First-principles data

Mn3CoAsP3 (space group Pm, no. 6) was studied in r²SCAN, where its formation energy from the elements equals -0.5 eV atom⁻¹.
La8RuIrPd2 (space group P2/m, no. 10) was studied in r²SCAN, where its Ir 5d orbital occupancy per atom equals 7.9, its barycentre of the filled part of the Ir 5d band referenced to the Fermi energy equals -2.98 eV, its Pd 4d orbital occupancy per atom equals 9.2 and its barycentre of the filled part of the Pd 4d band referenced to the Fermi energy equals -3.70 eV.
YMg5Pt6 (space group P2/m, no. 10) was studied in r²SCAN (remark: metallic, and in good metals electrons carry most of the heat), where its B/G equals 2.34, its longitudinal elastic wave velocity (vl) equals 4.21 km/s, its transverse sound velocity equals 2.20 km/s, its vm equals 2.46 km/s, its θ_Debye equals 287 K and its theoretical minimum κL equals 0.74 W/m-K.
Within r2SCAN+rVV10, AgTe2Se (space group I4mm, no. 107) is found to have an Ag 4d projected DOS at the Fermi level (states/eV per Ag atom) of 0.056, a Te 5s projected DOS at the Fermi level (states/eV per Te atom) of 0.013, a Te 5p projected DOS at the Fermi level (states/eV per Te atom) of 0.31 and a Se 4p projected DOS at the Fermi level (states/eV per Se atom) of 0.31.